Simulation summary

Compound & Method & Remark & Result \\
\hline
Σ7 (0001) twist grain boundary in hcp Ti & DFT-r2SCAN & this method missed its lab check & γ$_{GB}$ 0.387 J/m^2; excess volume per unit area 0.07 Å \\
Σ3 (110) twist grain boundary in fcc Au & RPBE & the same calculation in r2SCAN missed its lab check & γ$_{GB}$ 0.238 J/m^2 \\
asymmetric 61.9° grain boundary (1 -5 5)/(-7 -1 1) (Σ17) in bcc Ta & DFT-r2SCAN & not checked against measurements; may depend on the cell's size & γ$_{GB}$ 1.36 J/m^2 \\
the (41-53) twin boundary in WC-type TaN & DFT-r2SCAN & not checked against measurements; a lower structure may exist & γ$_{GB}$ 3.123 J/m^2; excess volume per unit area 0.77 Å \\
Σ5 (110)/(7-10)[001] asymmetric tilt grain boundary in bcc Fe & DFT-r2SCAN & this method missed its lab check; r2SCAN probably overstates its magnetism & γ$_{GB}$ 1.471 J/m^2; excess volume per unit area 0.32 Å \\